Calculated properties

When interstitial H next to interstitial H in 2H-MoS2 (P63/mmc) (2H polytype, at the measured lattice, charge 0, Ci symmetry, local vibrational mode: the highest of 4, mainly a stretch of H-H) is calculated with r2SCAN, the share of the mode's kinetic energy (on one of the defect's two H) is 0.50, the share of the mode's kinetic energy (on the other of the defect's two H) is 0.50 and the angle of the motion from the c axis (for the other of the defect's two H) is 85 degrees.